| Formula | Case | Functional | Remark | Result |
|---|---|---|---|---|
| sigma-5 (310)[001] symmetric tilt grain boundary in fcc Al with Cu impurity | preferred segregation site, areal solute density 1/1.01 nm⁻² | r²SCAN | - | nearest Al neighbor distance of the Cu solute 2.43 Å; Bader charge on the Cu solute atom -2.67 e; copper solute atomic volume from Voronoi analysis 12.9 Å³ |
| Cu substituting for Al at the coincidence interface of Al3Sc(111) with Ti-terminated TiN(111) | most stable site, one solute atom per 0.87 nm², matched at 1:4 surface cells, rotated by 0°, TiN strained by -3.4% and -3.4% | r²SCAN | an idealized interface, with no sites tried inside the TiN | nearest Al neighbor distance of the Cu solute 2.76 Å; nearest Sc neighbor distance of the Cu solute 2.82 Å; copper solute atomic volume from Voronoi analysis 16.6 Å³ |